With ωB97X-D3(BJ), we obtain for the gas-phase abstraction Cu(iPr-amd) + OH → Cu(CH3CH(CH2)NC(CH3)NCH(CH3)CH3) + H2O (iPr-amd: N,N'-diisopropylacetamidinate) a Hirshfeld charge on the Cu in the first product of 0.43 e, a O-H distance (new bond in the second product) of 0.96 Å, a O-H Mayer bond order (new bond in the second product) of 1.00 and a Hirshfeld charge on the O in the second product of -0.33 e.